Calculated properties

When a substitutional Nb impurity at the Pt site (Nb_{Pt}) (site 1 of 2) in Pt3VS8 in P-3m1, No. 164 (1 in 9) is calculated with MACE-MPA-0 (machine-learned potential) (remark: doubtful: it includes the strain energy of another functional's geometry), the substitution energy is -1.42 eV.
When AlB2(11-20) surface in P6/mmm, No. 191 (4.5 Å film) is calculated with r2SCAN meta-GGA, the calculated band gap is 0.00 eV.
When a substitutional Ru impurity at the Ni site (Ru_{Ni}) in B2 AlNi (1 in 16) is calculated with r2SCAN meta-GGA, the substitution energy is -0.14 eV.
We ran DFT-LDA on Al2GaCuRh2Hf3(010) surface in Amm2, No. 38 (6.2 Å film) (remark: doubtful) and found that its density of states within about 0.2 eV of the Fermi level is 0.885 states/eV per atom.
We ran HISS on a substitutional vanadium impurity at the Ni site in Ta2NiO6 in P42/mnm, No. 136 (1 in 4) and found that its calculated widest gap near the Fermi level is 2.586 eV, its calculated gap between filled and empty levels is 2.091 eV, its net spin moment of the cell is 9 μB and its largest spin moment on one atom is 2.345 μB.
We ran DFT-LDA on a neutral vacancy on the Na sublattice (V_{Na}) in ThNa2F6 in P-31m, No. 162 (27-atom cell) and found that its net spin moment of the cell is 0.999 μB and its largest spin moment on one atom is 0.064 μB.
We ran Stillinger-Weber (force field) on Zn3Hg2S4Se in Cm, No. 8 (remark: without LO-TO splitting) and found that its top optical phonon is 444 cm⁻¹.
When a neutral Sc-on-Fe antisite defect (Sc_{Fe}) in AuFeSc2 in P4/mmm, No. 123 (32-atom cell, from the pure elements) is calculated with BEEF-vdW (remark: doubtful: it includes the strain energy of another functional's geometry), the defect formation energy is 1.51 eV.
We ran GGA-PBEsol on ZrTl2Br6(001) surface in C2/m, No. 12 (12.2 Å film) and found that its surface energy is 0.05 J/m².
When the (100) surface of SnGe4C in I-4m2 (5.7 Å film, hydrogen-capped) is calculated with HSE06 hybrid DFT, the ionization potential is 4.15 eV.
When a sheet of ZrSnTe4 in Cmc21 (1 layer) is calculated with PET-MAD-S 1.6+D3(BJ) (machine-learned potential), the energy of formation is -0.57 eV per atom.
We ran DFT-LDA on Rh3IrCa2 in R-3m, No. 166 and found that its density of states within about 0.4 eV of the Fermi level is 1.115 states/eV per atom.